Sn2InLiO6 in Pmm2, biaxially strained by -1.5% in the (001) plane / GGA-PBEsol / lattice constant a: 3.401 Å / lattice constant b: 7.805 Å / lattice constant c: 5.109 Å / density: 5.573 g/cm³ / mean distance to the nearest neighbour: 1.991 Å / shortest distance from O to its first shell of neighbours: 1.903 Å